Computed values

clinopyroxene CoGeO₃ by r2SCAN+rVV10 -> computed min. direct gap 1.08 eV
monoclinic BaSi₃P₂Se₄ (No. 4) by r2SCAN+rVV10 -> formation energy -0.77 eV/atom
hexagonal Gd₂Co₃Ru₃B₄ (No. 191) by r2SCAN -> net spin moment 1.13 Bohr magnetons per atom
Co4Sb2O7 (P3m1), double counting: following, kelvin: 1200 by PBEsol+DMFT at 1200 K, paramagnetic -> computed paramagnetic-phase band gap from dynamical mean-field theory 3.4 eV, maximum single-axis long-lived local moment of the paramagnetic phase from DMFT 2.9 μB, maximum instantaneous local moment along a single axis (DMFT) 2.90 μB
trigonal Be₂ScAlTe₅ (No. 156) by r2SCAN+rVV10 -> net spin moment 0.00 Bohr magnetons per atom
Sc2PdAl3 (R-3m) by r2SCAN -> ρ 4.40 g/cm^3, ΔE vs. competing phases -10 meV atom⁻¹, cohesive energy per atom 4.56 eV/atom, N(EF) 0.63 per eV per atom
cubic ZrP (No. 225), NM calculation by r2SCAN -> compression modulus 142 GPa
orthorhombic BaNi₂Si₂ (No. 63) by r2SCAN+rVV10 -> formation energy -0.59 eV/atom
monoclinic K₂HgIBr₃ (No. 4) by r2SCAN+rVV10 -> formation energy -1.29 eV/atom
tetragonal BeFeN₂ (No. 122) by r2SCAN -> net spin moment 0.00 Bohr magnetons per atom
TaNb2Bi3 (Cmme) by PBE -> computed band gap 0.00 eV
trigonal NaMn₂AsS (No. 156) by r2SCAN -> maximum local magnetic moment 4.01 μB, magnetic polarization J 0.00 T, FM stabilisation energy against the most favourable competing order -319 meV per magnetic atom
tetragonal MgMnPt₂ (No. 139) by r2SCAN -> maximum local magnetic moment 4.10 μB, magnetic polarization J 0.00 T, magnitude of the spin polarization at the Fermi level 0.0 %, FM stabilisation energy against the most favourable competing order -64 meV per magnetic atom
Ba3Tc2O7 (I4/mmm), transition: Néel by r2SCAN fit to orders -> Curie-Weiss temperature from energy mapping -1416 K, magnon bandwidth from energy mapping 229 meV, spin-wave speed c from a spin model fitted to the energies of magnetic orderings 91.1 km/s
rhombohedral GdPt₉ (No. 166) by PBE -> maximum local magnetic moment 6.88 μB, magnetic polarization J 0.00 T, magnitude of the spin polarization at the Fermi level 0.0 %, FM stabilisation energy against the most favourable competing order -2 meV per magnetic atom
orthorhombic K₂Ni₂CoF₉ (No. 65) by r2SCAN+U -> maximum local magnetic moment 3.11 μB, magnetic polarization J 0.00 T, FM stabilisation energy against the most favourable competing order -114 meV per magnetic atom
trigonal Mg₂BeP₂ (No. 156) by LAK -> V/N 17.6 A^3/atom
Fe3Co2 (R-3m) by r2SCAN -> ρ 8.32 g/cm^3, ΔE vs. competing phases 3 meV atom⁻¹, cohesive energy per atom 4.88 eV/atom, N(EF) 0.17 per eV per atom
rhombohedral Ag₃AsSe₃ (No. 161) by r2SCAN+D4 -> computed band gap 0.95 eV
orthorhombic Na₂ZrS₃ (No. 44) by rev-vdW-DF2 -> ρ 3.10 g/cm^3
tetragonal ZrPbGeTe (No. 129) by r2SCAN -> formation energy -0.62 eV/atom
rhombohedral Sr₂AsCl (No. 166) by HSE06 with spin-orbit coupling -> computed band gap 1.94 eV
Li2B2O3F2 (R32) by r2SCAN -> V/N 9.1 A^3/atom
tetragonal Cs₂Ag₂HfTe₄ (No. 132), NM calculation by PBE -> formation energy -0.79 eV/atom
monoclinic Ba₂RuZn₃As₄ (No. 12) by r2SCAN -> formation energy -0.69 eV/atom
Na2Ge (P4/nmm) by PBE -> maximum local magnetic moment 0.17 μB, magnetic polarization J 0.05 T, magnitude of the spin polarization at the Fermi level 32 %, FM stabilisation energy against the most favourable competing order 4 meV per magnetic atom
elpasolite-type Rb2NaAlF6 (Fm-3m) by PBE -> V/N 15.1 A^3/atom
tetragonal GdIr₂B₂ (No. 139) by r2SCAN -> shear modulus 111 GPa, E 265 GPa
rhombohedral EuBi(BO₃)₂ (No. 148) by r2SCAN+rVV10 -> computed band gap 0.17 eV
orthorhombic CaBi₂ (No. 63) by r2SCAN -> ρ 8.13 g/cm^3, ΔE vs. competing phases 7 meV atom⁻¹, cohesive energy per atom 2.84 eV/atom, N(EF) 0.29 per eV per atom
cubic NaMgN (No. 198) by r2SCAN -> ρ 2.37 g/cm^3, ΔE vs. competing phases 150 meV atom⁻¹, cohesive energy per atom 2.91 eV/atom
rhombohedral SrCu₄P₂ (No. 166) by r2SCAN+rVV10 -> formation energy -0.47 eV/atom